DFT results

When Sb-site Te (Te_Sb) (site 4 of 4) in In₃AlSb₄ in R3m, no. 160 (1 out of 16) is calculated with r2SCAN+D4 (remark: doubtful), the substitutional energy is 0.20 eV.